1. an isolated pair of neutral Cr and Te atoms, lowest electronic state found, relative to the separate atoms: scalar-relativistic ωB97M-V (remark: not checked against measurements) interaction energy ΔE$_{int}$ at 0.7 Å 633.4 eV, interaction energy ΔE$_{int}$ at 0.8 Å 396.0 eV, interaction energy ΔE$_{int}$ at 0.9 Å 258.7 eV, interaction energy ΔE$_{int}$ at 1 Å 170.8 eV, interaction energy ΔE$_{int}$ at 1.1 Å 112.3 eV, interaction energy ΔE$_{int}$ at 1.2 Å 73.65 eV
2. gas-phase ion-pair formation e⁻ + PhCF3 → C7H4F3⁺ (SMILES FC(F)(F)c1[c]cccc1) + H⁻ + e⁻, parent molecule: trifluoromethylbenzene: r2SCAN-D4//ωB97X-D3(BJ) (remark: not checked against measurements) thermodynamic threshold energy at 0 K 12.70 eV
3. amorphous In-Ga-Zn-O (In:Ga:Zn = 1:1:4), O atom (neighbours Zn at 1.98 Å (which has 3 O), Zn at 1.98 Å (4 O), In at 2.09 Å (5 O), In at 2.18 Å (6 O); 2.69 Å from the defect) at an O vacancy holding two H (charge 0; as two H on metals; the missing O was bonded to 1 In and 3 Zn; nearest metals Zn at 1.9 Å, Zn at 2.1 Å, Zn at 2.3 Å, In at 2.6 Å and Zn at 3.1 Å): LAK on r2SCAN geometries (remark: such values missed their lab check; a learned potential made the glass) ¹⁷O NMR quadrupolar coupling parameter C_Q 1.93 MHz, electric field gradient asymmetry parameter 0.80
4. gas-phase dissociative electron attachment e⁻ + dmp → CH2NMe2⁻ + C2H4, parent molecule: 3-dimethylaminopropyl radical: CCSD(T)//ωB97X-D3(BJ) (remark: not checked against measurements) thermodynamic threshold energy at 0 K 0.82 eV
5. TiN(100) (bare) versus OH-terminated a-SiO$_{2}$ at 4.1 per nm², initial uptake of MoOCl4 after the inhibitor pyridine (100 Pa; a full layer wherever it stays), under 10 Pa of precursor: transition-state theory on optB88-vdW//r2SCAN+rVV10 (no better than guessing on published processes) (remark: r2SCAN+rVV10 missed its lab check on sticking probabilities; first steps on ideal surfaces, not a film's selectivity; one patch of a glass that a learned potential made; the slab has a lower form; this approach missed its lab check on selectivity; uptake on TiN(100) may be too high) decades of uptake selectivity, TiN(100) over SiO$_{2}$, at 250 °C 1.1, decades of uptake selectivity, TiN(100) over SiO$_{2}$, at 400 °C 1.9
6. the reaction Al(EtCp)I* → AlI* + (EtCp)* on Al/Ni-terminated NiAl(110): harmonic transition-state theory on rev-vdW-DF2 (remark: this method missed its lab check on barriers) base-10 logarithm of the forward reaction rate constant in s⁻¹ at 200 °C 6.7, base-10 logarithm of the forward reaction rate constant in s⁻¹ at 300 °C 7.6, base-10 logarithm of the forward reaction rate constant in s⁻¹ at 400 °C 8.3, log10 of the backward rate constant in site⁻¹ s⁻¹ at 300 °C and unit coverages 10.5
7. gas-phase reaction GaPhCl2 → GaCl2 + Ph: ωB97M(2)//PBE0-D3(BJ) (remark: not checked against measurements) bond dissociation enthalpy, ΔH_298 368.3 kJ/mol
8. TaSnS$_{2}$ (#194), r2SCAN lattice parameters and atomic positions: LAK + Boltzmann transport with a constant mean free path (remark: the same calculation in r2SCAN missed its lab check; may not be converged; so anisotropic that a polycrystal's value can lie far from the mean) ordinary R$_{H}$ (B ∥ a, B → 0, 295 K) 3.41 ×10⁻¹⁰ m³/C, low-field ordinary Hall coeff. (295 K, B ∥ c, n-type negative) -1.79 ×10⁻¹⁰ m³/C, ordinary R$_{H}$ at 295 K (low-field limit, directional average, negative if electron-like) 1.68 ×10⁻¹⁰ m³/C
9. the gas-phase dissociative electron attachment e⁻ + Al(SiH3)2 → Al(SiH3) + SiH3⁻: r2SCAN-D4//ωB97X-D3(BJ) (remark: not checked against measurements) thermodynamic threshold energy at 0 K 0.60 eV
10. gaseous HfMeCl3, name: trichloro(methyl)hafnium: ωB97M-V without VV10//ωB97X-D3(BJ) μ$_{tot}$ 1.09 D
11. Zr atom at the [1-210]-axis symmetric tilt grain boundary on the (10-11) plane of hcp Ru, A = 0.66 nm² per solute: r²SCAN (remark: not checked against measurements) free-surface segregation energy, ΔE$_{seg}$^FS, relative to substitutional solute in bulk Ru, with the solute where cleavage leaves it (negative = segregation favored) -1.20 eV
12. α-cristobalite SiO$_{2}$(101) with 4.9 Q³ silanols/nm², C atom (in CH4InO; bonded to 3 H and In) of the adsorbed product of the step O-InMe2* + H2O → O-InMe(OH)* + CH4 (earlier: InMe3 binds at O-H and loses Me as CH4), surface concentration Γ = 0.61 nm⁻²: r2SCAN ΔSCF on r2SCAN+rVV10 geometries (remark: not checked against measurements; the product may have lower forms) C 1s CLS (ref.: C bonded to 3 H and In in InMe3 gas) 0.82 eV, initial-state part of the C 1s shift (relative to C bonded to 3 H and In in gaseous InMe3) 1.36 eV, final-state (screening) part of the C 1s shift (relative to C bonded to 3 H and In in gaseous InMe3) -0.54 eV